formula  system  theory  remark  result
reaction Ru(EtCp)* → Ru* + (EtCp)* on Ru(10-15)  -  harmonic transition-state theory on rev-vdW-DF2  this method missed its lab check on barriers; an adsorbate's ring lies on the surface, and has nearly left its metal  log10(kf/s⁻¹) at 200 °C 2.5; log10(kf/s⁻¹) at 300 °C 4.4; log10(kf/s⁻¹) at 400 °C 5.7
the reaction CH3OH* → CH2OH* + H* on Rh(211) precovered with 5.6 Cl per nm²  1.07 nm² cell  harmonic transition-state theory on RPBE//rev-vdW-DF2  the barrier may be too high, as the path starts above the reactants' lowest state  log10(kf/s⁻¹) at 200 °C 4.5; log10(kf/s⁻¹) at 300 °C 5.9; log10(kf/s⁻¹) at 400 °C 6.9; log10 of the reverse rate coefficient in s⁻¹ per surface site at 300 °C, for unit coverages of the reacting species 9.6
formation of NH2NH* and H* from N2H4* on the Ir(111) slab with Cp preadsorbed at a surface density of 1.9 nm⁻²  1.61 nm² surface supercell  harmonic transition-state theory on rev-vdW-DF2  this method missed its lab check on clean surfaces' barriers; the layer has a lower arrangement that the search missed  log10(kf/s⁻¹) at 200 °C 5.2; log10(kf/s⁻¹) at 300 °C 6.3; log10(kf/s⁻¹) at 400 °C 7.1; log10 of the reverse rate coefficient in s⁻¹ per surface site at 300 °C, for unit coverages of the reacting species 4.7
reaction Ru(EtCp)2* → Ru(cyclo[C(CHCH3)CHCHCHCH])(EtCp)* + H* on Al-terminated RuAl(100) precovered with 1.9 CH3CH(CH2)CH3 per nm²  1.61 nm² surface supercell  harmonic transition-state theory on RPBE//rev-vdW-DF2  may be too fast, as any rise to the separated fragments isn't counted; the reactant is unbound in this method, so this means little  log10(kf/s⁻¹) at 200 °C -2.1; log10(kf/s⁻¹) at 300 °C 0.4; log10(kf/s⁻¹) at 400 °C 2.2
reaction Mo(C6H6)2* + O* → Mo(C6H6)* + cyclo[CH(O)CHCHCHCHCH]* on Mo(110) precovered with 4.6 O per nm²  1.75 nm² surface supercell  harmonic transition-state theory on rev-vdW-DF2  this method missed its lab check on clean surfaces' barriers; the path may rise further; only an estimate, as no saddle converged; may be too fast, as any rise to the separated fragments isn't counted  log10 of the forward rate constant in s⁻¹ at 200 °C, per site at unit coverages -1.5; log10 of the forward rate constant in s⁻¹ at 300 °C, per site at unit coverages 0.8; log10 of the forward rate constant in s⁻¹ at 400 °C, per site at unit coverages 2.4
the reaction Al(C2H5)(Cp)* → Al(C2H5)* + (Cp)* on Al-terminated NiAl(100)  -  harmonic transition-state theory on optB88-vdW//rev-vdW-DF2  the same calculation in rev-vdW-DF2 missed its lab check on barriers; an adsorbate's ring lies on the surface, and has nearly left its metal  log10(kf/s⁻¹) at 200 °C 8.9; log10(kf/s⁻¹) at 300 °C 9.7; log10(kf/s⁻¹) at 400 °C 10.3
surface reaction CH4* → CH3* + H* over θ-CuAl2(101) (Al/Cu termination)  -  harmonic transition-state theory on rev-vdW-DF2  this method missed its lab check on barriers  log10(kf/s⁻¹) at 200 °C -5.1; log10(kf/s⁻¹) at 300 °C -2.4; log10(kf/s⁻¹) at 400 °C -0.5; log10 of the reverse rate coefficient in s⁻¹ per surface site at 300 °C, for unit coverages of the reacting species 0.4; log₁₀ of the surface reaction probability per collision from the gas phase at 300 °C -13.7
dissociation of adsorbed CH3CH(CH2)NC(CH3)NCH(CH3)CH3 into adsorbed CH3CH(CH2)NC(CH2)NCH(CH3)CH3 and H on Ni/Si-terminated NiSi(010) (b < a < c setting)  -  harmonic transition-state theory on rev-vdW-DF2  this method missed its lab check on barriers  log10(kf/s⁻¹) at 200 °C 6.7; log10(kf/s⁻¹) at 300 °C 7.8; log10(kf/s⁻¹) at 400 °C 8.5
AlI3* → AlI2* + I* on the Al-terminated Ni2Al3(10-11) surface  -  harmonic transition-state theory on optB88-vdW//rev-vdW-DF2  the same calculation in rev-vdW-DF2 missed its lab check on barriers; it probably has a faster way to split  log10(kf/s⁻¹) at 200 °C 10.1; log10(kf/s⁻¹) at 300 °C 10.6; log10(kf/s⁻¹) at 400 °C 10.9; log10 of the reverse rate coefficient in s⁻¹ per surface site at 300 °C, for unit coverages of the reacting species 9.6; log₁₀ of the surface reaction probability per collision from the gas phase at 300 °C 0.0
the reaction MoH2Cp2* → MoH2(Cp)* + (Cp)* on Mo/Si-terminated tetragonal MoSi2(110)  -  harmonic transition-state theory on r²SCAN+rVV10//rev-vdW-DF2  the same calculation in rev-vdW-DF2 missed its lab check on barriers  log10(kf/s⁻¹) at 200 °C 9.6; log10(kf/s⁻¹) at 300 °C 10.2; log10(kf/s⁻¹) at 400 °C 10.6; log10 of the reverse rate coefficient in s⁻¹ per surface site at 300 °C, for unit coverages of the reacting species 8.1; log₁₀ of the surface reaction probability per collision from the gas phase at 300 °C 0.0